According to MACE-MPA-0 (machine-learned potential), N_C in Ta2TiC2 (C2/c, #15) (1 in every 12 substituted) has a substitutional energy of -1.17 eV.